First-principles data

formula & space group & functional & mean distance from Al to its 13 nearest neighbours [Å] \\
\hline
Ti4Mn2Rh4Au2Al3Ga & Fmm2 & r2SCAN & 2.774 \\